cubic diamond (carbon), point defect Pt_C, charge -1, spin 3/2, about Td symmetry, nucleus: C with 4 C at 1.52 to 1.55 Å, 3.94 Å from the atom with the most spin, mean of 12 alike; PBEsol on HSE06 geometries; isotropic ¹³C hyperfine coupling a: 14.3 MHz; axial ¹³C hyperfine coupling b (A∥ = a + 2b): 1.16 MHz; net spin on the atom (in its Voronoi cell): 0.030 electrons
4H-SiC in P63mc, Ir on Si's site, 4H polytype, charge -1, spin 1, on the hexagonal site of Si, about Cs symmetry, nucleus: C with 4 Si at 1.88 to 1.90 Å, 4.75 Å from the atom with the most spin; r2SCAN on HSE06 geometries (remark: the ground state is unsure; in a test radical the isotropic part was over 25% off the all-electron value); isotropic ¹³C hyperfine coupling a: 11.3 MHz; axial ¹³C hyperfine coupling b (A∥ = a + 2b): 1.06 MHz